DFT results

With r²SCAN+rVV10, we obtain for the reaction HfCp(OMe)3 → C8H13HfO3* + H* (by C-H scission; HfCp(OMe)3 = (cyclopentadienyl)trimethoxohafnium) on clean Mo(110) (lateral cell area: 1.12 nm²) a d_TS(C–H) of the bond cleaved in the reaction of 1.39 Å, a TS imaginary frequency (lower bound) of 773 cm^-1 and a zero-point correction to the activation energy measured from the separated reactants of -0.25 eV.
With r²SCAN+rVV10, we obtain for the reaction Hf(NEtMe)4 → C12H31HfN4* + H* (by C-H scission; Hf(NEtMe)4 = tetrakis(ethylmethylamido)hafnium) on clean W(110) (lateral cell area: 1.13 nm²) (remark: crowded by its periodic images) a d_TS(C–H) of the bond cleaved in the reaction of 1.49 Å, a TS imaginary frequency (lower bound) of 1136 cm^-1 and a zero-point correction to the activation energy measured from the separated reactants of -0.14 eV.
With r²SCAN+rVV10, we obtain for the reaction CH3* + H* → CH4(g) (recombinative desorption) at two bonded surface atoms (Ga-CH3 and As-H) on otherwise clean In0.5Ga0.5As(110) (1.46 nm² cell) (remark: one random arrangement of the alloy) a TS distance between the C and H atoms that become bonded of 1.60 Å, a TS bond length of the Ga–C bond that is cleaved of 2.13 Å, a TS bond length of the As–H bond that is cleaved of 1.81 Å and a lower bound on ν_imag at the transition state of 1108 cm^-1.
With r²SCAN+rVV10, we obtain for the reaction aniline → C6H6N* + H* (by C-H scission) on bare Ru(0001) (1.01 nm² cell) a d_TS(C–H) of the bond cleaved in the reaction of 1.64 Å and a TS imaginary frequency (lower bound) of 890 cm^-1.
With r²SCAN+rVV10, we obtain for the reaction CH3* + H* → CH4(g) (recombinative desorption) at two neighbouring top atoms (Ga-CH3 and Ga-H) on otherwise H-capped GaN(0001) (in-plane strain ε = +1.5%) (75% H coverage of the top-layer atoms, lateral cell area 1.08 nm²) a TS distance between the C and H atoms that become bonded of 1.36 Å, a TS bond length of the Ga–C bond that is cleaved of 2.18 Å, a TS bond length of the Ga–H bond that is cleaved of 1.95 Å and a lower bound on ν_imag at the transition state of 1111 cm^-1.
With r²SCAN+rVV10, we obtain for the reaction Mg(C5H5)2(g) + H* → MgC5H5* + C5H6(g) (exchange with a surface group; the molecule's C atom bonds to the surface group's H atom, and the rest of the molecule stays on the surface) at a surface N adatom on AlN(0001) 2×2 (N adatoms, H-covered) (1.00 nm² slab cell) (remark: the saddle covers only a later part of the step) a TS distance between the C and H atoms that become bonded of 1.32 Å, a length of the shortest of 5 scissile Mg–C bonds in the TS geometry of 2.45 Å, a TS bond length r(Mg–C), longest of 5 bonds broken in the reaction of 3.55 Å, a TS bond length of the N–H bond that is cleaved of 1.54 Å and a lower bound on ν_imag at the transition state of 994 cm^-1.
With r²SCAN+rVV10, we obtain for the reaction CH3* + H* → CH4(g) (recombinative desorption) at two bonded surface atoms (Ga-CH3 and P-H) on otherwise bare In₀.₅Ga₀.₅P(110) (1.36 nm² slab cell) (remark: one random arrangement of the alloy) a TS distance between the C and H atoms that become bonded of 1.58 Å, a TS bond length of the Ga–C bond that is cleaved of 2.13 Å, a TS bond length of the P–H bond that is cleaved of 1.70 Å and a lower bound on ν_imag at the transition state of 1128 cm^-1.
Calculations on the reaction CH3(g) + H* → CH4(g) (abstraction by a radical) at a surface C atom on H-covered diamond(001)-2×1 (1.01 nm² slab cell) with r²SCAN+rVV10 yield a TS distance between the C and H atoms that become bonded of 1.39 Å, a TS bond length of the C–H bond that is cleaved of 1.32 Å and a lower bound on ν_imag at the transition state of 1498 cm^-1.
Calculations on the reaction CH3* + H* → CH4(g) (recombinative desorption) at facing atoms of two dimer rows (Ge-CH3 and Ge-H) on otherwise H-covered Si(001)-2×1 (2.36 nm² cell) with r²SCAN+rVV10 yield a TS distance between the C and H atoms that become bonded of 1.44 Å, a TS bond length of the Ge–C bond that is cleaved of 2.53 Å, a TS bond length of the Ge–H bond that is cleaved of 1.79 Å and a lower bound on ν_imag at the transition state of 1039 cm^-1.
Calculations on the reaction CoCp2 → C10H9Co* + H* (by C-H scission; CoCp2 = bis(cyclopentadienyl)cobalt) on clean Cu(111) (lateral cell area: 0.88 nm²) with r²SCAN+rVV10 yield a d_TS(C–H) of the bond cleaved in the reaction of 1.60 Å, a TS imaginary frequency (lower bound) of 1164 cm^-1 and a zero-point correction to the activation energy measured from the separated reactants of -0.12 eV.
With r²SCAN+rVV10, we obtain for the reaction Mo(NtBu)2(NMe2)2 → C12H29MoN4* + H* (by C-H scission; Mo(NtBu)2(NMe2)2 = bis(tert-butylimido)bis(dimethylamido)molybdenum) on clean Pt(111) (lateral cell area: 1.07 nm²) (remark: its electronic state is in doubt) a d_TS(C–H) of the bond cleaved in the reaction of 1.46 Å, a TS imaginary frequency (lower bound) of 883 cm^-1 and a zero-point correction to the activation energy measured from the separated reactants of -0.05 eV.
With r²SCAN+rVV10, we obtain for the etch step (*Si)2CF2 + HF(g) → (*Si)CHF2 + *SiF (HF breaking the C-Si back bond; once the site has reacted with 1 F2; C in place of the reacting Si atom) on fluorine-passivated Si(100)-2×1 surface with one fluorine atom on each dimer atom (periodic slab with a lateral area of 1.18 nm²) a C-H distance at the transition state (a bond that the reaction forms) of 1.44 Å, a Si-F distance at the transition state (a bond that the reaction forms) of 2.11 Å, a scissile H–F bond length in the transition structure of 1.15 Å, a scissile C–Si bond length in the transition structure of 2.58 Å and a lower bound on the magnitude of the TS imaginary frequency of 1111 cm^-1.